Calculated properties

[SevenNet-0 (machine-learned potential)] Y5Si2O12 [C2/m, no. 12]: Voigt–Reuss–Hill shear modulus = 70.25 GPa, aggregate Young's modulus Y (VRH) = 183.6 GPa, Poisson's ratio νH in the Hill approximation = 0.307, longitudinal wave speed cL in a polycrystal = 7.230 km s⁻¹, polycrystalline transverse sound velocity = 3.816 km s⁻¹, θD^el = 546.6 K
[r2SCAN] Ag3Cl5 [C2/m, no. 12], +3% axial strain in the [010] direction: longest Ag–neighbour distance in the first coordination sphere = 2.581 Å, avg. transverse strain εT = -0.300 %
[mTASK] Ga4As3Bi [Amm2, no. 38], Pm configuration: density of states within about 0.4 eV of the Fermi energy = 0.020 states/eV per atom
[r2SCAN+D4+SOC] Rb2SrCdAs2 [P-4m2, no. 115]: hole effective mass (harmonic mean over directions) = 0.894 m_0
[LDA] FeC4O4 [Ibam, no. 72], using the RuC4O4 cell parameters: calculated minimum direct band gap = 1.754 eV
[PBEsol+DMFT] MgVBr6 [R-3, no. 148]: largest local d moment surviving at long times in the paramagnet = 1.214 μB, highest instantaneous on-site magnetic moment of the d electrons = 1.885 μB, quasiparticle mass enhancement = 2.418
[r2SCAN] Li2HgSiSe3Te [Cm, no. 8]: mean atomic volume = 26 Å³/atom
[PET-OMAD-S (machine-learned potential)] RhPdAs [P-62m, no. 189]: mean atomic volume = 15 Å³/atom